Calculated properties

According to DFT (PBE), AgSb₃ (Pm3̄m, cubic) (remark: doubtful) has a Fermi velocity averaged over the Fermi surface of 6.929 10⁵ m/s.